Calculations on a neutral La vacancy in LaCoSb2 [P4/nmm] (32-atom cell, from the pure elements) with PET-OMat-S (machine-learned potential) yield an energy of formation of 3.80 eV. With DFT (LDA), we obtain for a neutral Si vacancy (next to 2 Ge and 2 Si) in SiGe [P21/m] (48-atom cell, Ge-rich) (remark: doubtful: it includes the strain energy of another functional's geometry) an energy of formation of 2.89 eV. Calculations on a neutral N interstitial in Nb3Rh7 [P-1] (30-atom cell, Nb-rich) with DFT (LDA) (remark: doubtful: it includes the strain energy of another functional's geometry) yield an energy of formation of -1.52 eV. Calculations on a neutral Ba interstitial (Ba_i) in Ba8Rh3Ag [R-3m, No. 166] (24-atom supercell, referenced to the pure elements) with r2SCAN+SOC (remark: doubtful: it includes the strain energy of another functional's geometry) yield an energy of formation of 0.97 eV. With DFT (PBEsol), we obtain for a neutral Bi-site vacancy (VBi) (site 2 of 4) in Ca4Ag3Bi8 [P-4m2, No. 115] (30-atom supercell, referenced to the pure elements) an energy of formation of 0.60 eV. Calculations on a neutral Zr-site vacancy (VZr) in ZrWMoN2 [Cc, No. 9] (30-atom supercell, referenced to the pure elements) with DFT (r2SCAN) yield an energy of formation of 3.15 eV. Calculations on neutral H in an interstitial position (H_i) in BaGa3Al4 [P4/mmm, No. 123] (32-atom supercell, referenced to the pure elements) with DFT (PBEsol) yield an energy of formation of 0.42 eV. Calculations on a neutral Ti interstitial in Ti4N3 [Cmmm] (28-atom cell, N-rich) with rev-vdW-DF2 (remark: doubtful: it includes the strain energy of another functional's geometry) yield an energy of formation of 9.99 eV. With r2SCAN+SOC, we obtain for a neutral Zn-site vacancy (VZn) (site 1 of 5) in HgZn5S6 [P3m1, No. 156] (36-atom supercell, referenced to the pure elements) an energy of formation of 4.54 eV. With PET-OMat-S (machine-learned potential), we obtain for a neutral Pd-on-Al antisite in Pd9Al2Bi [P4/mmm] (48-atom cell, from the pure elements) an energy of formation of 2.45 eV. With OFR2, we obtain for a neutral La-site vacancy (VLa) in LaPtCu4 [F-43m, No. 216] (24-atom supercell, referenced to the pure elements) (remark: doubtful: it includes the strain energy of another functional's geometry) an energy of formation of 3.92 eV. With hybrid DFT (HSE06), we obtain for a neutral Sn vacancy in Au2SnSb2 [R-3m] (35-atom cell, from the pure elements) (remark: doubtful: it includes the strain energy of another functional's geometry) an energy of formation of 1.10 eV. With DFT (LDA), we obtain for a neutral Y vacancy in MgY2Pd3Al4 [P-4m2] (40-atom cell, from the pure elements) (remark: doubtful: it includes the strain energy of another functional's geometry) an energy of formation of 3.82 eV. Calculations on a neutral Ta-on-Ti antisite (TaTi) in Ta3WTi2C6 [P-1, No. 2] (24-atom supercell, referenced to the pure elements) with hybrid DFT (HSE06) (remark: doubtful: it includes the strain energy of another functional's geometry) yield an energy of formation of 0.63 eV. With DFT (r2SCAN), we obtain for a neutral Zn-on-Fe antisite (ZnFe) (site 2 of 3) in Fe3ZnAl4 [P4/mmm, No. 123] (32-atom supercell, referenced to the pure elements) (remark: doubtful) an energy of formation of -0.68 eV. With GAM, we obtain for a neutral Pt-site vacancy (VPt) (site 3 of 3) in Pt5Pd [P4/mmm, No. 123] (supercell of 24 atoms, under platinum-rich conditions) (remark: doubtful: it includes the strain energy of another functional's geometry) an energy of formation of 0.96 eV. Calculations on a neutral Te interstitial (Te_i) in Cd2STe [P3m1, No. 156] (36-atom supercell, referenced to the pure elements) with MS2 (remark: doubtful: it includes the strain energy of another functional's geometry) yield an energy of formation of 1.24 eV. With PET-OMAD-S (machine-learned potential), we obtain for a neutral In-site vacancy (VIn) (site 4 of 4) in CaLa2In9 [P4/mmm, No. 123] (24-atom supercell, referenced to the pure elements) an energy of formation of 0.99 eV. With DFT (PBEsol), we obtain for a neutral Pd-on-Fe antisite (site 1 of 3) in Fe3PdNi4 [Pmma] (32-atom cell, from the pure elements) an energy of formation of 0.35 eV. Calculations on a neutral In-site vacancy (VIn) (next to 2 As and 2 Sb) in In2Ga3AsSb4 [Imm2, No. 44] (30-atom supercell, referenced to the pure elements) with PET-OMat-S (machine-learned potential) yield an energy of formation of 2.27 eV. Calculations on a neutral Si-site vacancy (VSi) (next to 8 Co and 2 Ni) in Co3NiSi2 [Pmn2_1, No. 31] (24-atom supercell, referenced to the pure elements) with hybrid DFT (HSE06) (remark: doubtful: it includes the strain energy of another functional's geometry) yield an energy of formation of 1.88 eV. With r2SCAN+D3(BJ), we obtain for a neutral In-on-Sr antisite (InSr) in SrIn6Ga2 [P4/mmm, No. 123] (36-atom supercell, referenced to the pure elements) (remark: doubtful: it includes the strain energy of another functional's geometry) an energy of formation of 2.45 eV. With DFT (PBEsol), we obtain for a neutral Eu vacancy in LiEuPSe4 [Ama2] (28-atom cell, from the pure elements) an energy of formation of 4.59 eV. Calculations on a neutral B interstitial in Au7Cu2 [P-62m] (27-atom cell, Au-rich) with DFT (PBEsol) (remark: doubtful) yield an energy of formation of 1.16 eV. With MACE-MPA-0 (machine-learned potential), we obtain for a neutral Al-site vacancy (VAl) in Pt3AgCu2Al2 [Pmmm, No. 47] (32-atom supercell, referenced to the pure elements) an energy of formation of 2.16 eV. With DFT (PBEsol), we obtain for a neutral S vacancy in ScAsS [P4/nmm] (48-atom cell, from the pure elements) (remark: doubtful) an energy of formation of 3.41 eV. With r2SCAN+D3(BJ)-ATM, we obtain for neutral O in an interstitial position (O_i) in Mg3RhCu2 [P-3m1, No. 164] (36-atom supercell, referenced to the pure elements) (remark: doubtful: it includes the strain energy of another functional's geometry) an energy of formation of -3.29 eV. Calculations on a neutral Sb vacancy (8-fold site) in BaCaZnSb2 [Cmc21] (30-atom cell, from the pure elements) with DFT (PBEsol) yield an energy of formation of 2.73 eV. With DFT (r2SCAN), we obtain for a neutral In-site vacancy (VIn) in InMn2GaO6 [R3, No. 146] (40-atom supercell, referenced to the pure elements) an energy of formation of 3.68 eV. With PET-MAD-S 1.6 (machine-learned potential), we obtain for a neutral Zr-site vacancy (VZr) (next to 2 La and 10 Zr) in LaZr8 [I4/mmm, No. 139] (supercell of 27 atoms, under zirconium-rich conditions) an energy of formation of 1.41 eV. Calculations on a neutral Sn-on-Se antisite (SnSe) (site 2 of 2) in La4SnSbSe2 [P2/m, No. 10] (32-atom supercell, referenced to the pure elements) with DFT (PBEsol) yield an energy of formation of 2.66 eV. Calculations on a neutral As-site vacancy (VAs) (site 3 of 6) in In5AlAs6 [Pm, No. 6] (24-atom supercell, referenced to the pure elements) with MACE-MPA-0 (machine-learned potential) yield an energy of formation of 1.94 eV.